When RuO4 adsorbed on β-Si3N4(0001) with 6.0 OH and 6.0 NH per nm² (1.50 nm² cell, gas at 10 Pa) is calculated with transition-state theory on optB88-vdW//r²SCAN+rVV10 (remark: not checked against measurements; the slab has a lower form), the log10 of the fractional coverage of physisorbed or chemisorbed intact molecules in equilibrium with the gas at 250 °C, not counting reactions is -7.7.

We ran transition-state theory on optB88-vdW//r²SCAN+rVV10 on MoCl5 adsorbed on a full inhibitor layer of ethanol (bound by EtOH + OH* → C2H5O* + H2O; 3.4 per nm²), less one molecule per cell, on amorphous SiO2 with 4.1 OH per nm² (1.45 nm² cell, gas at 10 Pa) (remark: not checked against measurements; one patch of a glass that a learned potential made; the slab has a lower form; with estimated vibrations) and found that its log10 of the fractional coverage of physisorbed or chemisorbed intact molecules in equilibrium with the gas at 400 °C, not counting reactions is -5.2.

When bis(ethylcyclopentadienyl)ruthenium adsorbed on a full inhibitor layer of aniline (bound by aniline → C6H6N* + ½ H2; 5.4 per nm²), less one molecule per cell, on bare Cu(111) (1.48 nm² cell, gas at 10 Pa) is calculated with transition-state theory on optB88-vdW//r²SCAN+rVV10 (remark: not checked against measurements; with estimated vibrations), the log10 of the fractional coverage of physisorbed or chemisorbed intact molecules in equilibrium with the gas at 250 °C, not counting reactions is -6.6.

We ran transition-state theory on rev-vdW-DF2//r²SCAN+rVV10 on H2 adsorbed on a full inhibitor layer of methanesulfonic acid (bound by MeSO3H + OH* → CH3SO3* + H2O; 3.6 per nm²) on amorphous Al2O3 with 7.2 OH per nm² (1.11 nm² cell, gas at 10 Pa) (remark: r2SCAN+rVV10 missed its lab check on layers' densities and losses; one patch of a glass that a learned potential made; the reference surface relaxed to a lower form; the slab has a lower form) and found that its log10 of the fractional coverage of physisorbed or chemisorbed intact molecules in equilibrium with the gas at 250 °C, not counting reactions is -7.7.

We ran transition-state theory on r²SCAN+rVV10 on bis(ethylcyclopentadienyl)ruthenium adsorbed on a full inhibitor layer of aniline (bound by aniline → C6H6N* + ½ H2; 2.0 per nm²), less one molecule per cell, on bare W(110) surface (A = 1.48 nm², P = 10 Pa) (remark: not checked against measurements; with estimated vibrations) and found that its log10 of the fractional coverage of physisorbed or chemisorbed intact molecules in equilibrium with the gas at 250 °C, not counting reactions is 0.0.

When tetrakis(tert-butoxo)hafnium adsorbed on a full inhibitor layer of trimethoxy(propyl)silane (bound by Si(nPr)(OMe)3 → SiC6H15O3* + ½ H2; 1.9 per nm²) on bare Ru(0001) (1.57 nm² cell, gas at 10 Pa) is calculated with transition-state theory on optB88-vdW//r²SCAN+rVV10 (remark: not checked against measurements; with estimated vibrations), the log10 of the fractional coverage of physisorbed or chemisorbed intact molecules in equilibrium with the gas at 250 °C, not counting reactions is -5.1.

When bis(ethylcyclopentadienyl)ruthenium adsorbed on a full inhibitor layer of butylphosphonic acid (bound by BuPO3H2 + OH* → PC4H10O3* + H2O; 3.3 per nm²), less one molecule per cell, on amorphous HfO2 with 6.7 OH/nm² (A = 1.19 nm², P = 10 Pa) is calculated with transition-state theory on rev-vdW-DF2//r²SCAN+rVV10 (remark: not checked against measurements; one patch of a glass that a learned potential made; with estimated vibrations), the log10 of the fractional coverage of physisorbed or chemisorbed intact molecules in equilibrium with the gas at 250 °C, not counting reactions is -2.9.

We ran transition-state theory on r²SCAN+rVV10 on Mo(C6H6)2 adsorbed on a full inhibitor layer of acetic acid (bound by AcOH → C2H3O* + O* + ½ H2; 3.9 per nm²), less one molecule per cell, on bare Mo(110) surface (A = 1.54 nm², P = 10 Pa) (remark: not checked against measurements; a structure isn't fully relaxed; with estimated vibrations) and found that its log10 of the fractional coverage of physisorbed or chemisorbed intact molecules in equilibrium with the gas at 250 °C, not counting reactions is -2.4.